r²SCAN predicts that Ba4Ag3Au [Pm] has an atomic volume of 35 Å3/atom.

r2SCAN+U gives LaO5SiTi [C2/c, no. 15] an atomic volume of 12 Å3/atom.

r²SCAN predicts that ZrNbNiSi2 [C2/m] has an atomic volume of 15 Å3/atom.

r²SCAN predicts that the Sr-Pd-Ag-Sn compound Sr2Pd4AgSn3 [P-4m2, no. 115] has an atomic volume of 23 Å3/atom.

r²SCAN predicts that bismuth scandium indium oxide (BiScIn2O6) [R3, no. 146] has an atomic volume of 13 Å3/atom.

r²SCAN predicts that AgHO6V2 [C2/c, no. 15] has an atomic volume of 14 Å3/atom.

r²SCAN predicts that the Sc-Ni-Cu-Zn compound Sc4NiCu2Zn [R-3m, no. 166] has an atomic volume of 17 Å3/atom.

r2SCAN+U gives silver copper manganese chloride (AgCuMnCl6) [C2/c, no. 15] an atomic volume of 22 Å3/atom.

r²SCAN predicts that zirconium aluminum germanide (ZrAl2Ge) [I4/mmm, no. 139] has an atomic volume of 17 Å3/atom.

r²SCAN predicts that LiCmCu2P2 [P-3m1] has an atomic volume of 15 Å3/atom.

r²SCAN predicts that Y8NiSe3S4 [R-3m] has an atomic volume of 23 Å3/atom.

r²SCAN predicts that magnesium zinc manganese sulfide (MgZnMn4S8) [I-4m2, no. 119] has an atomic volume of 19 Å3/atom.

r2SCAN+U predicts that Br2I4NaU [C2, no. 5] has an atomic volume of 42 Å3/atom.

r2SCAN+U+rVV10 gives CdCl2Fe2I6 [P-3, no. 147] an atomic volume of 39 Å3/atom.

r2SCAN+rVV10 gives AsCa4I5 [C2/m, no. 12] an atomic volume of 36 Å3/atom.

r²SCAN predicts that the Dy-Cu-Al compound DyCu4Al8 [I4/mmm, no. 139] has an atomic volume of 15 Å3/atom.